Computed values

formula & symmetry & functional & E_inv (r2SCAN, negative for inverted bands) [eV] \\
\hline
CaScSbTe & P4/mmm, tetragonal & r2SCAN with spin-orbit coupling & -0.50 \\
Na2MgSn & P6_3/mmc, hexagonal & r2SCAN with spin-orbit coupling & 0.41 \\
CaIn2As2 & R-3m, rhombohedral & r2SCAN with spin-orbit coupling & 0.17 \\
RaPoO3 & P21/c & r2SCAN with spin-orbit coupling & 0.28 \\
BaPb2Bi2Sb2 & R-3m, rhombohedral & r2SCAN with spin-orbit coupling & -1.01 \\
HgZnPo2 & I-42d & r2SCAN with spin-orbit coupling & -1.53 \\
Os2TaGa & Fm-3m, cubic & r2SCAN with spin-orbit coupling & 0.53 \\
SrPb2As2 & P-3m1 & r2SCAN with spin-orbit coupling & -0.08 \\